Simulation summary

[optB88-vdW] Pt4S3Se5 in P3m1, P3m1 order with 38% unlike pairs: density of states within about 0.4 eV of the Fermi level = 0.216 states/eV per atom